Computed values

- CdMg4O5 (I-4m2): DFT-r2SCAN me* 0.41 m₀
- MgAg₂SnSSe₃ (Cm): DFT-r2SCAN me* 0.13 m₀